Computed values

monoclinic CsAlP2O7 (P2_1/c) by r2SCAN -> principal component of the electric field gradient at the cesium site -14.6 ×10²¹ V/m², (Vxx − Vyy)/Vzz at the Cs site 0.97, abs(CQ) for Cs 1.21 MHz, max. NQR freq. (Cs) 0.233 MHz, principal component of the electric field gradient at the aluminum site 0.73 ×10²¹ V/m², (Vxx − Vyy)/Vzz at the Al site 0.25
tetragonal LaIr2GaSi (P4/nmm) by r2SCAN -> principal component of the electric field gradient at the lanthanum site 7.03 ×10²¹ V/m², (Vxx − Vyy)/Vzz at the La site 0.00, abs(CQ) for La 35.0 MHz, max. NQR freq. (La) 7.50 MHz, principal component of the electric field gradient at the gallium site -3.55 ×10²¹ V/m², (Vxx − Vyy)/Vzz at the Ga site 0.00
orthorhombic TaAl (Cmcm) by r2SCAN -> principal component of the electric field gradient at the tantalum site -27.3 ×10²¹ V/m², (Vxx − Vyy)/Vzz at the Ta site 0.33, abs(CQ) for Ta 2090 MHz, max. NQR freq. (Ta) 443 MHz, principal component of the electric field gradient at the aluminum site 1.83 ×10²¹ V/m², (Vxx − Vyy)/Vzz at the Al site 0.63
hexagonal CaAs (P6_3/mmc) by r2SCAN+rVV10 -> principal component of the electric field gradient at the calcium site -0.43 ×10²¹ V/m², (Vxx − Vyy)/Vzz at the Ca site 0.00, abs(CQ) for Ca 0.428 MHz, max. NQR freq. (Ca) 0.092 MHz
L12 ThRh3 by r2SCAN -> principal component of the electric field gradient at the thorium site 0.00 ×10²¹ V/m², principal component of the electric field gradient at the rhodium site -8.48 ×10²¹ V/m², (Vxx − Vyy)/Vzz at the Rh site 0.00
Zn2AsAt (I-42d) by r2SCAN+rVV10 -> principal component of the electric field gradient at the zinc site -12.5 ×10²¹ V/m², (Vxx − Vyy)/Vzz at the Zn site 0.35, abs(CQ) for Zn 36.9 MHz, max. NQR freq. (Zn) 10.8 MHz, principal component of the electric field gradient at the arsenic site 0.83 ×10²¹ V/m², (Vxx − Vyy)/Vzz at the As site 0.00
rhombohedral K3Y3TiSe8 (R-3m) by r2SCAN+rVV10 -> principal component of the electric field gradient at the titanium site -0.144 ×10²¹ V/m², (Vxx − Vyy)/Vzz at the Ti site 0.00, abs(CQ) for Ti 0.861 MHz, max. NQR freq. (Ti) 0.185 MHz
trigonal Hf2Ti3N4 (P-3m1) by r2SCAN -> principal component of the electric field gradient at the hafnium site -2.20 ×10²¹ V/m², (Vxx − Vyy)/Vzz at the Hf site 0.00, abs(CQ) for Hf 179 MHz, max. NQR freq. (Hf) 38.3 MHz
trigonal SrScZn2Ga2 (P-3m1) by r2SCAN -> principal component of the electric field gradient at the strontium site -3.98 ×10²¹ V/m², (Vxx − Vyy)/Vzz at the Sr site 0.00, abs(CQ) for Sr 29.4 MHz, max. NQR freq. (Sr) 4.90 MHz, principal component of the electric field gradient at the scandium site 0.81 ×10²¹ V/m², (Vxx − Vyy)/Vzz at the Sc site 0.00
monoclinic AgCu2Br6 (C2/c) by r2SCAN+U+rVV10 -> principal component of the electric field gradient at the silver site -4.68 ×10²¹ V/m², (Vxx − Vyy)/Vzz at the Ag site 0.10, principal component of the electric field gradient at the copper site -3.94 ×10²¹ V/m², (Vxx − Vyy)/Vzz at the Cu site 0.45, abs(CQ) for Cu 21.0 MHz, max. NQR freq. (Cu) 10.8 MHz
triclinic Sr2FeWO6 (P-1) by r2SCAN+U -> principal component of the electric field gradient at the tungsten site -2.01 ×10²¹ V/m², (Vxx − Vyy)/Vzz at the W site 0.48
trigonal SrLa2As3 (P-3m1) by r2SCAN+rVV10 -> principal component of the electric field gradient at the strontium site -1.25 ×10²¹ V/m², (Vxx − Vyy)/Vzz at the Sr site 0.00, abs(CQ) for Sr 9.19 MHz, max. NQR freq. (Sr) 1.53 MHz, principal component of the electric field gradient at the lanthanum site 1.66 ×10²¹ V/m², (Vxx − Vyy)/Vzz at the La site 0.00